With r2SCAN, for the best-conducting or the mean polarisation, we obtain for Ba3Al3Si2 in P63/mmc (remark: above a zero of ε1 at 0.45 eV that is too damped to count) an energy of the lowest plasmon for the best-conducting or the mean polarisation of 11.00 eV.

With r2SCAN, Reuss's bound at 300 K, we obtain for VO in Pmmn a Reuss bulk modulus at 300 K by r2SCAN of 177.6 GPa.

Calculations on the (11-4) CdAl4As4S surface in Cm with r2SCAN meta-GGA yield a surface energy of 0.68 J/m².

Calculations on Hf2ZrN4 in Cmcm with r2SCAN with independent particles and HSE06's gap, at long wavelengths yield a long-wave birefringence by independent particles of 0.391 and a long-wave refractive index by independent particles of 3.10.

Calculations on Ag2SnTe2S in Cmc21 with r2SCAN+rVV10 yield a ratio of r2SCAN's gap to the mean electron mass of 1.78 eV/mₑ.

Calculations on Ti2In2N in P63/mmc with r2SCAN meta-GGA yield an energy of formation of -0.94 eV per atom.

With Boltzmann equation in PET-OMat, on a structure that the potential relaxed and DFT didn't, we obtain for tetragonal spinel CuCr2O4 (temperature: 300, grain: 20) (remark: without scattering by spins) a lattice thermal conductivity in its best direction at 300 K by the Boltzmann equation in a learned potential of 11.83 W/(m K), a lattice thermal conductivity in its worst direction at 300 K by the Boltzmann equation in a learned potential of 11.83 W/(m K), a ratio of the best direction's lattice thermal conductivity to the worst's at 300 K by the Boltzmann equation in a learned potential of 1.00, a mean lattice thermal conductivity with one isotope of each element at 300 K by the Boltzmann equation in a learned potential of 12.16 W/(m K), a lattice thermal conductivity along a at 300 K by the Boltzmann equation in a learned potential of 11.83 W/(m K) and a lattice thermal conductivity along b at 300 K by the Boltzmann equation in a learned potential of 11.83 W/(m K).

Calculations on the (110) orthorhombic HCl surface with r2SCAN+rVV10 yield a surface energy of 0.10 J/m².

With r2SCAN meta-GGA, we obtain for the (11-21) MgAg5 surface in P-62m a surface energy of 0.99 J/m².

With r2SCAN with the coupling to phonons, we obtain for Sc3SbSe2 in P-3m1 a Sommerfeld coefficient γ in r2SCAN of 11.64 mJ/(mol K²).

With HSE06 hybrid DFT, we obtain for Al5As3Se3 in Pmm2 an energy of formation of -0.78 eV per atom.

With r2SCAN meta-GGA, we obtain for ZnV3O7 in Pnma a shear modulus of 38 GPa and a Young's modulus of 98 GPa.

Calculations on LiBa2Pd in R3m with r2SCAN+rVV10 yield an energy of formation of -0.28 eV per atom.

Calculations on monoclinic Rb2MoO4 with r2SCANh yield a calculated band gap of 5.83 eV.

With r2SCAN meta-GGA, we obtain for the (112) Nb2Co surface in I4/mcm (spin-restricted) a surface energy of 2.73 J/m².

Calculations on zincblende BeO (temperature: 300, mass of: Be, mass: 24.3) with Boltzmann equation in the hybrid HSE06, with Be's mass set to 24.3 yield a share of the lattice thermal conductivity that is tunnelling between modes at 300 K by the Boltzmann equation in HSE06, with one element's mass changed of 0.00 %, a share of the heat-carrying phonons' scattering that is by four-phonon collisions at 300 K by the Boltzmann equation in HSE06, with one element's mass changed of 3.0 %, a free path beyond which half of the heat is carried at 300 K by the Boltzmann equation in HSE06, with one element's mass changed of 54.4 nm, a lattice thermal conductivity along a at 300 K by the Boltzmann equation in HSE06, with one element's mass changed of 167.99 W/(m K), a lattice thermal conductivity along b at 300 K by the Boltzmann equation in HSE06, with one element's mass changed of 167.99 W/(m K) and a lattice thermal conductivity along c at 300 K by the Boltzmann equation in HSE06, with one element's mass changed of 167.99 W/(m K).

With Meep, on r2SCAN, we obtain for NaMn2Ge2 in I4/mmm a wire-grid extinction ratio at 193 nm of 17.8 dB and a wire-grid transmittance at 193 nm of 28 %.

With r2SCAN meta-GGA, we obtain for the (10-10) LuMn6Ge6 surface in P6/mmm a surface energy of 1.43 J/m².

With r2SCAN meta-GGA, we obtain for Ta4GaSi in P4/mcc a volume of 16.4 Å³ per atom.

With TASK, we obtain for KLiTiF6 in P312 a calculated band gap of 6.11 eV.

Calculations on BaCaMgBi2 in Cmc21 with r2SCAN+rVV10 yield an energy of formation of -1.01 eV per atom.

Calculations on La5Ge5Si2 in C2/m with r2SCAN meta-GGA yield a density of 6.15 g/cm³, an energy above competing phases of 39 meV/atom, a cohesive energy of 4.86 eV/atom and a states at Fermi level of 0.44 per eV per atom.

Calculations on Ni13Zn3 in Amm2 with r2SCAN meta-GGA yield a shear modulus of 83 GPa and a Young's modulus of 219 GPa.

With HSE06 hybrid DFT, we obtain for Rb4SnS4 in P-43n an energy of formation of -1.14 eV per atom.